Cu2TiSe2Te (Imm2), ε_biax = -3% in the (001) plane | DFT-PBEsol | cell volume per atom 22.4 Å³ per atom
intermetallic Pt8Cu (I4/mmm) | HSE12 | cell volume per atom 14.7 Å³ per atom
BaTaAs2 (barium tantalum arsenide) (P63/mmc) | DFT (LDA) | cell volume per atom 23.0 Å³ per atom
NaCd2GaO4 (sodium cadmium gallium oxide) (I-42m) | HSE12 | cell volume per atom 14.7 Å³ per atom